Calculated properties

MgHg3S4 (space group P-43m), Hg-on-Mg antisite by r2SCAN+rVV10 with HSE06 band edges (remark: further charges may be stable) => transition level (2+/0) above Ev 0.14 eV, transition level (2+/0) below Ec 1.23 eV
K4(H2P2O7)2·H2O (space group C2/c), vacancy on the O sublattice, atomic position 4e: 0, 0.5, 0.25 by r2SCAN with HSE06 band edges (remark: further charges may be stable) => transition level (2+/0) above Ev 2.54 eV, transition level (2+/0) below Ec 4.58 eV
KTaS5 (space group P2_1/c), As replacing S, atomic position 4e: 0.45, 0.08, 0.05 by r2SCAN with HSE06 band edges => donor level (+/0) above Ev 0.63 eV, donor ionization energy (+/0) 1.79 eV, acceptor ionization energy (0/-) 1.17 eV, acceptor level (0/-) below Ec 1.25 eV
ScGeSbO6 (space group P4_2nm), vacancy on the Sb sublattice by HSE06 => triple donor level (3+/2+) above Ev 0.22 eV, triple donor level (3+/2+) below Ec 3.57 eV, double acceptor level (-/2-) above Ev 2.21 eV, double acceptor level (-/2-) below Ec 1.58 eV, transition level (4-/5-) above Ev 2.53 eV, transition level (4-/5-) below Ec 1.26 eV
Ba2CaWO6 (space group I4/m), Ba on Ca's site by HSE06 => transition level (2+/0) above Ev 1.19 eV, transition level (2+/0) below Ec 3.14 eV
sinoite (Si2ON2), P replacing Si by HSE06 => transition level (+/-) above Ev 4.70 eV, transition level (+/-) below Ec 1.89 eV
beta-SnS (space group Cmcm), F on S's site by DD-RSH-CAM (remark: By its imaginary polar vibration the perfect crystal would distort at 0 K, and these numbers are for the undistorted form) => donor level (+/0) above Ev 0.42 eV, donor ionization energy (+/0) 0.00 eV
BaYAgSe3 (space group Cmcm), Ba-on-Ag antisite by r2SCAN+rVV10 with HSE06 band edges => donor level (+/0) above Ev 2.03 eV, donor ionization energy (+/0) 0.04 eV
monoclinic HfO2, N replacing O neighboring Sc replacing Hf by r2SCAN (remark: N_O–Sc_Hf(+4) has rearranged away from the named sites; N_O–Sc_Hf(+3) has rearranged away from the named sites) => transition level (4+/3+) above Ev 0.23 eV
Dy2O3 (space group Ia-3), Mg replacing Dy, crystallographic site 8a located at 0, 0, 0 by r2SCAN with HSE06 band edges (remark: further charges may be stable; 4f levels left out) => acceptor ionization energy (0/-) 1.15 eV, acceptor level (0/-) below Ec 4.33 eV
Ag2CdO4 (space group I4_1/a), vacancy on the O sublattice by DD-RSH-CAM => double donor level (2+/+) above Ev 0.42 eV, double donor level (2+/+) below Ec 2.16 eV, donor level (+/0) above Ev 1.52 eV, donor ionization energy (+/0) 1.06 eV, acceptor ionization energy (0/-) 1.88 eV, acceptor level (0/-) below Ec 0.70 eV
monoclinic ZrO2 (space group P21/c), Ga on Zr's site next to Ge on Zr's site by HSE06 (remark: the host may rearrange around Ga_Zr–Ge_Zr(+1); the host may rearrange around Ga_Zr–Ge_Zr(+2)) => double donor level (2+/+) above Ev 0.37 eV, double donor level (2+/+) below Ec 4.83 eV